Simulation summary

Q: What does r2SCAN give for CuCrRhSe₄ (Imma, no. 74)?
A: The density ρ is 6.45 g cm⁻³, the energy relative to competing phases is 7 meV per atom, the crystal binding energy relative to isolated atoms is 3.86 eV atom⁻¹ and the electronic density of states at the Fermi level N(EF) is 0.42 per eV per atom.

Q: What does r2SCAN+rVV10 give for BeCdSn2P4 (I-4)?
A: The density ρ is 4.49 g cm⁻³, the energy relative to competing phases is 24 meV per atom and the crystal binding energy relative to isolated atoms is 3.50 eV atom⁻¹.

Q: What does r2SCAN give for CaSiN₂ (Cmce, no. 64)?
A: The density ρ is 3.18 g cm⁻³, the energy relative to competing phases is 67 meV per atom and the crystal binding energy relative to isolated atoms is 5.46 eV atom⁻¹.

Q: What does r2SCAN give for ScCo₃Al₂ (P3̄m1, no. 164)?
A: The density ρ is 6.07 g cm⁻³, the energy relative to competing phases is 21 meV per atom, the crystal binding energy relative to isolated atoms is 4.67 eV atom⁻¹ and the electronic density of states at the Fermi level N(EF) is 0.35 per eV per atom.